Computed values

[HSE06 hybrid DFT] Cu2InAlSe4 (space group I-4): calculated minimum vertical gap between the valence and conduction bands = 1.47 eV, calculated electronic band gap Eg with SOC included = 1.39 eV
[HSE06 hybrid DFT] trimagnesium diarsenate (Mg3(AsO4)2) (space group R-3m): calculated minimum vertical gap between the valence and conduction bands = 4.92 eV, calculated electronic band gap Eg with SOC included = 4.89 eV
[HSE06 hybrid DFT] inverse trirutile Mn2TeO6 (space group P42/mnm): calculated minimum vertical gap between the valence and conduction bands = 2.79 eV, density = 5.65 g cm⁻³, energy relative to competing phases = -48 meV atom⁻¹ [measured: density 5.69 g/cm³ (trirutile, powder, 293 K, pycnometry)]
[HSE06 hybrid DFT] In3AsTe3 (space group Cm): calculated minimum vertical gap between the valence and conduction bands = 0.45 eV, calculated electronic band gap Eg with SOC included = 0.36 eV
[HSE06 hybrid DFT] Rb2LaIO6 (space group R-3m): calculated minimum vertical gap between the valence and conduction bands = 4.14 eV
[PBE0] CaZrGeO5 (space group P-1): calculated minimum vertical gap between the valence and conduction bands = 6.44 eV, density = 4.42 g cm⁻³, energy relative to competing phases = 4 meV atom⁻¹
[r²SCAN+rVV10] Ba5In2Sb6 (space group Pbam): calculated minimum vertical gap between the valence and conduction bands = 0.20 eV
[HSE06 hybrid DFT] cadmium orthosilicate (Cd2SiO4) (space group Pnma): calculated minimum vertical gap between the valence and conduction bands = 3.35 eV
[r²SCANh] Mg3MoO6 (space group R3): calculated minimum vertical gap between the valence and conduction bands = 3.84 eV, density = 4.24 g cm⁻³, energy relative to competing phases = 48 meV atom⁻¹
[HSE06 hybrid DFT] Zr3GeO8 (space group I-42m): calculated minimum vertical gap between the valence and conduction bands = 5.94 eV, calculated electronic band gap Eg with SOC included = 5.73 eV
[HSE06 hybrid DFT] diarsenic trioxide (As2O3) (space group P21): calculated minimum vertical gap between the valence and conduction bands = 4.75 eV [measured: As2O3 (monoclinic, P21/c): band gap 4.0 eV]
[r2SCAN meta-GGA] VAsO4 (space group Pbcn): calculated minimum vertical gap between the valence and conduction bands = 2.95 eV
[HSE06 hybrid DFT] ordered Sc2Se2.5S0.5 (space group C2/m): calculated minimum vertical gap between the valence and conduction bands = 0.59 eV, calculated electronic band gap Eg with SOC included = 0.40 eV
[HSE06 hybrid DFT] SrIn2As2 (space group P63/mmc): calculated minimum vertical gap between the valence and conduction bands = 0.26 eV
[HSE06 hybrid DFT] wurtsalt ZnZrN2: calculated minimum vertical gap between the valence and conduction bands = 3.93 eV, calculated electronic band gap Eg with SOC included = 3.20 eV
[r²SCANh] orthorhombic dicalcium germanide: calculated minimum vertical gap between the valence and conduction bands = 0.97 eV, calculated electronic band gap Eg with SOC included = 0.96 eV, density = 3.04 g cm⁻³, energy relative to competing phases = 5 meV atom⁻¹